{"formula": "Mo on S's site in free-standing monolayer 2H-WS2", "xc": "rev-vdW-DF2", "remark": "not checked against measurements", "E^f[X⁰] with bcc Mo and α-S as reference states [eV]": 5.62}
{"formula": "Zr on W's site beside O on Se's site in free-standing monolayer 2H-WSe2", "xc": "rev-vdW-DF2", "remark": "not checked against measurements", "formation energy when neutral (from hcp Zr, O2 gas, bcc W and solid Se) [eV]": -3.26}